At the r2SCAN+rVV10 level, (cyclopentadienyl)tris(dimethylamido)hafnium adsorbed on a full inhibitor layer of octylphosphonic acid (bound by OctPO3H2 + OH* → PC8H18O3* + H2O; 4.1 per nm²), less one molecule per cell, on amorphous SiO2 with 4.1 OH/nm² (slab cell with a surface area of 1.45 nm²) (remark: one patch of a glass that a learned potential made; the reference layer relaxed to a lower form; the slab has a lower form) shows a minimum interatomic distance between Hf of the adsorbed molecule and H of the inhibitor layer of 3.08 Å, a height of the precursor's Hf relative to the undisturbed layer's topmost non-H atom of 1.4 Å and an adsorbate net charge from Bader analysis of 0.02 e.
At the r2SCAN+rVV10 level, the reaction O-H* + Ge2H6 → O-GeH3* + GeH4 on amorphous HfO2 with 6.7 OH/nm² (slab cell with a surface area of 1.19 nm²) (remark: this method missed its lab check on barriers; a higher saddle may lie on the way; an approximate top, which may be no true saddle; one patch of a glass that a learned potential made) shows an activation barrier relative to the adsorbed state of 1.06 eV and a saddle-point energy relative to the isolated reactants of 0.43 eV.
According to r2SCAN+rVV10, the reaction [C6H5N]H* + SiH(NMe2)3 → [C6H5N]SiH(NMe2)2* + HNMe2 (SiH(NMe2)3 = tris(dimethylamino)silane) at a full inhibitor layer of aniline (bound by aniline → C6H6N* + ½ H2; 2.7 per nm²) on W (110), bare (slab cell with a surface area of 1.48 nm²) has a Bader net atomic charge of the reacting H at the saddle point of 0.45 e and a Bader net atomic charge of the reacting Si at the saddle point of 2.99 e.
At the r2SCAN+rVV10 level, the reaction [CH3O]* + Mo(cht)(CO)3 → [CH3O]Mo(cht)(CO)2* + CO (Mo(cht)(CO)3 = tricarbonyl(cycloheptatriene)molybdenum) at a full inhibitor layer of trimethoxy(propyl)silane (bound by Si(nPr)(OMe)3 → SiC5H13O2* + CH3O*; 1.7 per nm²), less one molecule per cell, on bare TiN(100) surface (slab cell with a surface area of 1.78 nm²) (remark: not checked against measurements; a spectator ligand has slipped on or left its metal; an unconfirmed saddle) shows a saddle-point energy relative to the isolated reactants of -0.71 eV and an activation barrier relative to the adsorbed state of 1.30 eV.
At the transition-state theory on rev-vdW-DF2//r2SCAN+rVV10 level, the reaction RuO4 → RuO4* (between the inhibitors) at a full inhibitor layer of butanoic acid (bound by nPrCOOH → C4H7O2* + ½ H2; 6.3 per nm²), less one molecule per cell, on Ru (0001), bare (10 Pa gas pressure, 1.57 nm² cell) (remark: not checked against measurements; from a constrained structure, not a true saddle; the adsorbed precursor is ionized, so this holds only at about one per cell; the inhibitors move aside, over an unknown barrier; the top may be a constrained point on the way into the layer; with estimated vibrations) shows a common logarithm of the forward reaction rate coefficient (per second, from the adsorbed state) at 250 °C of 3.7.
At the transition-state theory on optB88-vdW//r2SCAN+rVV10 level, the reaction AlHMe2 → AlMe2* + H* (AlHMe2 = hydridodimethylaluminium) at a full inhibitor layer of aniline (bound by aniline → C6H6N* + ½ H2; 5.4 per nm²) on Cu (111), bare (10 Pa gas pressure, 1.48 nm² cell) (remark: not checked against measurements; a lower path may exist; an inhibitor lifts off the surface, over an unknown barrier; assumes that the H is carried off; from a constrained structure, not a true saddle; includes a rearrangement of the surface; other bonds change too; the inhibitors move aside, over an unknown barrier; the top may be a constrained point on the way into the layer; with estimated vibrations) shows a log10(net TOF / s⁻¹) at 150 °C, without competing reactions of -0.6, a log10(net TOF / s⁻¹) at 250 °C, without competing reactions of -0.3 and a log10(net TOF / s⁻¹) at 350 °C, without competing reactions of 0.0.